Computed values

Crystal, Space group, Theory, p-type doping limit above the VBM [eV], n-type pinning energy below the CBM [eV]
InS3Sm, Pnma, "the study of doping limits (r²SCAN, against HSE06's band edges)", 0.21, 0.196